Crystal	Symmetry	System	Functional	Remark	E$_{f}$ [eV atom⁻¹]
PbCaSr	#62	-	DFT-LDA	doubtful: it includes the strain energy of another functional's geometry	-0.72
AlRbP	#12	-	GGA-PBEsol	-	-0.46
AlNi$_{2}$Si$_{2}$	#164	-	GGA-PBEsol	-	-0.49
SnTiZr$_{2}$S$_{2}$Se$_{6}$	#8	2 + 2 superlattice	r²SCAN+D3(BJ)	-	-1.24
BiMnNi$_{6}$	#225	1 + 1 superlattice	optPBE-vdW	doubtful: it includes the strain energy of another functional's geometry	0.11
Sr2Mg4CuAu	Amm2, orthorhombic	m/n superlattice, m = 1, n = 1	LAK	doubtful: it includes the strain energy of another functional's geometry	-0.28
Ta$_{2}$LuYN$_{4}$	#164	1 + 1 superlattice	DFT-LDA	doubtful: it includes the strain energy of another functional's geometry	-1.88
InIrPdCa$_{2}$	#59	2 + 2 superlattice	PET-OMAD-S (machine-learned potential)	-	-0.57
Zr$_{2}$Mg	#166	-	LAK	doubtful: it includes the strain energy of another functional's geometry	0.04
Al$_{2}$Co$_{2}$Ti	#160	-	GGA-PBEsol	-	-0.18
BiIn$_{2}$Cd$_{2}$SbSe$_{2}$	#6	1 + 1 superlattice	GGA-PBEsol	-	-0.24
PtIrNb$_{2}$Si$_{2}$	#26	1 + 1 superlattice	TM	doubtful: it includes the strain energy of another functional's geometry	-0.93
GaTaNb	#194	-	vdW-DF-cx	doubtful: it includes the strain energy of another functional's geometry	-0.18
AlAg$_{2}$Ba	#63	-	GGA-PBEsol	-	-0.21
BiCu$_{2}$Ba$_{2}$As	#164	2 + 2 superlattice	rev-vdW-DF2	doubtful: it includes the strain energy of another functional's geometry	-0.67
Fe$_{3}$Ti$_{2}$As$_{2}$	#160	-	vdW-DF2	doubtful: it includes the strain energy of another functional's geometry	-0.23
UPS	#129	-	PET-OMat-S (machine-learned potential)	-	-1.20
CoNbGe	#62	-	optB86b-vdW	doubtful: it includes the strain energy of another functional's geometry	-0.48
Al$_{2}$AuAg	#6	1 + 1 superlattice	SCAN	doubtful: it includes the strain energy of another functional's geometry	-0.37
HfI$_{2}$Cl	#40	-	r²SCAN+D3(BJ)	-	-1.51
AlKSb	#12	-	GGA-PBEsol	-	-0.29
AlCuSrN	#129	-	PET-MAD-S 1.6 (machine-learned potential)	-	-0.61
InAu$_{2}$Zr$_{3}$	#123	-	GGA-PBEsol	-	-0.52
Ru$_{2}$Mn$_{2}$ScLuSi$_{2}$Ge$_{2}$	#3	2 + 2 superlattice	MACE-MPA-0 (machine-learned potential)	-	-0.63